{"compound": "Hf0.5Zr0.5O2:Gd,Ce (P21/c monoclinic), Gd on 12.5% and Ce on 6.25% of cation sites, compensating vacancies on 3.12% of O sites", "system": "cell and ions relaxed to zero stress, single Hf13Zr13Gd4Ce2O62 SQS cell", "method": "HSE06 on r2SCAN+rVV10 geometries", "remark": "not checked against measurements; the polar phase is strongly distorted; a more distorted form of the stress-free polar phase is lower; 4f levels left out", "ΔE_HOMO relative to the polar Pca2_1 phase, aligned at the anions [eV]": -0.06, "lowest unoccupied level relative to that of the polar Pca21 phase, aligned at the anions [eV]": -0.50}
{"compound": "non-polar orthorhombic (Pbcn) HfO2 with uncompensated vacancies on 4.69% of the O sites", "system": "variable-cell relaxation to zero stress, Hf32O61 supercell", "method": "HSE06 on r2SCAN+rVV10 geometries", "remark": "not checked against measurements", "ΔE_HOMO relative to the polar Pca2_1 phase, aligned at the anions [eV]": -0.08, "lowest unoccupied level relative to that of the polar Pca21 phase, aligned at the anions [eV]": 0.01}
{"compound": "Pbca-phase ZrO2:Al (Al on 6.25% of cation sites) with compensating vacancies on 1.56% and further uncompensated vacancies on 1.56% of O sites", "system": "cell and ions relaxed to zero stress, single Zr30Al2O62 SQS cell", "method": "HSE06 on r2SCAN+rVV10 geometries", "remark": "not checked against measurements", "ΔE_HOMO relative to the polar Pca2_1 phase, aligned at the anions [eV]": -0.03, "lowest unoccupied level relative to that of the polar Pca21 phase, aligned at the anions [eV]": 0.21}
{"compound": "Ge-doped tetragonal ZrO2 (P42/nmc, 12.5% cation substitution) with dopants sequentially filling adjacent cation planes perpendicular to the a axis of the polar phase", "system": "variable-cell relaxation to zero stress, Zr28Ge4O64 supercell", "method": "HSE06 on r2SCAN+rVV10 geometries", "remark": "not checked against measurements", "ΔE_HOMO relative to the polar Pca2_1 phase, aligned at the anions [eV]": -0.08, "lowest unoccupied level relative to that of the polar Pca21 phase, aligned at the anions [eV]": 0.37}
{"compound": "Mg-doped orthorhombic Pbcn HfO2 with 6.25% of cation sites doped and charge-compensating O vacancies on 3.12% of O sites", "system": "cell and ions relaxed to zero stress, single Hf30Mg2O62 SQS cell", "method": "HSE06 on r2SCAN+rVV10 geometries", "remark": "not checked against measurements", "ΔE_HOMO relative to the polar Pca2_1 phase, aligned at the anions [eV]": -0.25, "lowest unoccupied level relative to that of the polar Pca21 phase, aligned at the anions [eV]": -0.17}
{"compound": "W-doped t-Hf0.5Zr0.5O2 (P42/nmc) with 12.5% of cation sites substituted and 6.25% of cation sites vacant for charge compensation", "system": "cell and ions relaxed to zero stress, single Zr14Hf12W4O64 SQS cell", "method": "HSE06 on r2SCAN+rVV10 geometries", "remark": "not checked against measurements; the polar phase is strongly distorted; the tetragonal cell is distorted, and is tetragonal only on average", "ΔE_HOMO relative to the polar Pca2_1 phase, aligned at the anions [eV]": -0.11, "lowest unoccupied level relative to that of the polar Pca21 phase, aligned at the anions [eV]": 0.01}
{"compound": "Pbcn-phase HfO2 supercell with substitutional doping of 3.12 Al per 100 cations and 1.56 F per 100 anions", "system": "cell and ions relaxed to zero stress, single Hf31AlO63F SQS cell", "method": "HSE06 on r2SCAN+rVV10 geometries", "remark": "not checked against measurements", "ΔE_HOMO relative to the polar Pca2_1 phase, aligned at the anions [eV]": -0.31, "lowest unoccupied level relative to that of the polar Pca21 phase, aligned at the anions [eV]": -0.02}
{"compound": "HfO2:Y,F (antipolar Pbca, Y = 3.12% of cations, F = 1.56% of anions)", "system": "cell and ions relaxed to zero stress, single Hf31YO63F SQS cell", "method": "HSE06 on r2SCAN+rVV10 geometries", "remark": "not checked against measurements", "ΔE_HOMO relative to the polar Pca2_1 phase, aligned at the anions [eV]": -0.12, "lowest unoccupied level relative to that of the polar Pca21 phase, aligned at the anions [eV]": -0.20}
{"compound": "antipolar Hf0.5Zr0.5O2, orthorhombic, SG 61 (Pbca)", "system": "cell and ions relaxed to zero stress, single Hf16Zr16O64 SQS cell", "method": "HSE06 on r2SCAN+rVV10 geometries", "remark": "not checked against measurements", "ΔE_HOMO relative to the polar Pca2_1 phase, aligned at the anions [eV]": -0.13, "lowest unoccupied level relative to that of the polar Pca21 phase, aligned at the anions [eV]": -0.18}
{"compound": "antipolar orthorhombic (Pbca) ZrO2 with Y on 12.5% of the cation sites and compensating vacancies on 3.12% of the O sites, with the dopants filling adjacent cation planes in turn, normal to the polar phase's b axis", "system": "variable-cell relaxation to zero stress, Zr28Y4O62 supercell", "method": "HSE06 on r2SCAN+rVV10 geometries", "remark": "not checked against measurements; the polar phase is strongly distorted", "ΔE_HOMO relative to the polar Pca2_1 phase, aligned at the anions [eV]": -0.04, "lowest unoccupied level relative to that of the polar Pca21 phase, aligned at the anions [eV]": -0.15}
{"compound": "monoclinic (P21/c) Hf0.5Zr0.5O2 with Y on 3.12% of the cation sites, Sc on 3.12% of the cation sites and compensating vacancies on 1.56% of the O sites", "system": "stress-free, one quasi-random Hf15Zr15YScO63 cell", "method": "HSE06 on r2SCAN+rVV10 geometries", "remark": "not checked against measurements", "ΔE_HOMO relative to the polar Pca2_1 phase, aligned at the anions [eV]": -0.01, "lowest unoccupied level relative to that of the polar Pca21 phase, aligned at the anions [eV]": 0.12}
{"compound": "monoclinic (P21/c) HfO2 with V on 12.5% of cation sites and N on 6.25% of anion sites", "system": "cell and ions relaxed to zero stress, single Hf28V4O60N4 SQS cell", "method": "HSE06 on r2SCAN+rVV10 geometries", "remark": "not checked against measurements", "ΔE_HOMO relative to the polar Pca2_1 phase, aligned at the anions [eV]": 0.05, "lowest unoccupied level relative to that of the polar Pca21 phase, aligned at the anions [eV]": -0.19}
{"compound": "(La, Ga)-codoped ZrO2 in the antipolar Pbca structure (3.12% and 3.12% cation substitution, respectively, with compensating vacancies at 1.56% of O sites)", "system": "cell and ions relaxed to zero stress, single Zr30LaGaO63 SQS cell", "method": "HSE06 on r2SCAN+rVV10 geometries", "remark": "not checked against measurements", "ΔE_HOMO relative to the polar Pca2_1 phase, aligned at the anions [eV]": -0.07, "lowest unoccupied level relative to that of the polar Pca21 phase, aligned at the anions [eV]": 0.13}
{"compound": "(La, Gd)-codoped HfO2 in the antipolar Pbca structure (6.25% and 6.25% cation substitution, respectively, with compensating vacancies at 3.12% of O sites)", "system": "cell and ions relaxed to zero stress, single Hf28La2Gd2O62 SQS cell", "method": "HSE06 on r2SCAN+rVV10 geometries", "remark": "not checked against measurements; 4f levels left out", "ΔE_HOMO relative to the polar Pca2_1 phase, aligned at the anions [eV]": -0.14, "lowest unoccupied level relative to that of the polar Pca21 phase, aligned at the anions [eV]": 0.31}
{"compound": "tetragonal polymorph of ZrO2 (P42/nmc) with 3.12% of its cation sites taken by Lu and 3.12% by Nb", "system": "cell and ions relaxed to zero stress, single Zr30LuNbO64 SQS cell", "method": "HSE06 on r2SCAN+rVV10 geometries", "remark": "not checked against measurements", "ΔE_HOMO relative to the polar Pca2_1 phase, aligned at the anions [eV]": -0.17, "lowest unoccupied level relative to that of the polar Pca21 phase, aligned at the anions [eV]": 0.13}
{"compound": "HfO2:Nb,N (antipolar Pbca, Nb = 12.5% of cations, N = 6.25% of anions)", "system": "cell and ions relaxed to zero stress, single Hf28Nb4O60N4 SQS cell", "method": "HSE06 on r2SCAN+rVV10 geometries", "remark": "not checked against measurements", "ΔE_HOMO relative to the polar Pca2_1 phase, aligned at the anions [eV]": 0.07, "lowest unoccupied level relative to that of the polar Pca21 phase, aligned at the anions [eV]": -0.11}